Q: What does HISS give for one hydrogen atom at an oxygen vacancy site in amorphous InGaZnO4 with a low density of 4.75 g/cm³ (n = 24 electron-trap sites, E_F = E_CBM) (remark: a learned potential made the glass; not checked against measurements)?
A: The fraction of sites where charge state +1 has the lowest formation energy is 62 %, the fraction of sites where charge state -1 has the lowest formation energy is 33 % and the fraction of sites where charge state 0 has the lowest formation energy is 4 %.